Computed values

AsCdInS [R3m, No. 160]
functional: PET-OMAD-S (machine-learned potential)
volume: 27 Å³ per atom